First-principles data

compound, space group, method, volume per atom [Å3/atom]
Cs2CaCd2Se4, C2/m, PET-MAD-S 1.6 (machine-learned potential), 32.3